Simulation summary

HSE06 gives C_Si–C_Si in beta-Si3N4 in No. 176 (charge +1, spin 1/2, about Cs symmetry, nucleus: N with 1 C at 1.46 Å and 1 Si at 1.79 Å, with the most spin) an a_iso(¹⁴N) of 34.4 MHz, a ¹⁴N dipolar HFCC A_dip (A∥ = A_iso + 2A_dip) of 39.9 MHz, a quadrupolar coupling constant C_Q for nitrogen-14 of -5.51 MHz, a η_EFG of 0.43, a spin density integrated over the atom's Voronoi cell of 0.804 electrons and a PAW-sphere s spin population of the atom of 0.023 electrons.